When the point defect Ta$_\text{W}^{0}$ in WTaS$_4$ (space group P$\bar{6}$m2, #187) (periodic cell with 24 atoms) is calculated with PBE+D3(BJ) (remark: doubtful), the density of states within about 0.4 eV of the Fermi level is 0.438 states/eV per atom. We ran DFT-PBEsol on PdCo$_2$ (space group P$\bar{6}$m2, #187) and found that its density of states within about 0.4 eV of the Fermi level is 1.041 states/eV per atom, its spin polarisation near the Fermi level is -65.27 % and its largest spin moment on one atom is 1.890 μB. When Ru3Pt (space group Imm2) is calculated with DFT-PBEsol, the density of states within about 0.4 eV of the Fermi level is 1.079 states/eV per atom. When the point defect V$_\text{B}^{0}$ in BC$_2$As (space group Pmm2, #25) (biaxial ε$_∥$ = +1% on (100), 32 atoms/cell) is calculated with PBE+D3(BJ), the density of states within about 0.4 eV of the Fermi level is 0.115 states/eV per atom. We ran DFT (LDA) on the point defect B$_\text{C}$ (site 2 of 2) in MoTiCN (space group P3m1, #156) (1-in-8 replacement) and found that its density of states within about 0.4 eV of the Fermi level is 0.518 states/eV per atom. When Ni substituting for Sc in B2 ScAl (space group Pm-3m) (1 in 16) is calculated with DFT-r2SCAN, the density of states within about 0.4 eV of the Fermi level is 0.465 states/eV per atom. We ran PBE+D3 on a sheet of Ge2SSe3 and found that its density of states within about 0.4 eV of the Fermi level is 0.247 states/eV per atom. When InGaAsBi (space group Pmm2) (under +2.4% of biaxial strain in the (100) plane ({100} on the underlying tetragonal axes)) is calculated with RPBE+D3, the density of states within about 0.4 eV of the Fermi level is 0.183 states/eV per atom. We ran DFT-r2SCAN on the point defect N$_\text{O}$ (3-fold site) in monoclinic barium bismuthate (space group C2/m, #12) (N doping level: 16.7%) and found that its density of states within about 0.4 eV of the Fermi level is 0.118 states/eV per atom. We ran DFT-PBE on L12 NiFe$_3$ and found that its density of states within about 0.4 eV of the Fermi level is 1.286 states/eV per atom, its spin polarisation near the Fermi level is -5.43 % and its largest spin moment on one atom is 2.177 μB. We ran DFT (LDA) on AgRbF$_3$ (space group I4/mcm, #140) and found that its density of states within about 0.4 eV of the Fermi level is 0.268 states/eV per atom. When the point defect V$_\text{As}^{0}$ in rock-salt lanthanum arsenide (space group Fm$\bar{3}$m, #225) (periodic cell with 32 atoms) is calculated with vdW-DF, the density of states within about 0.4 eV of the Fermi level is 0.293 states/eV per atom.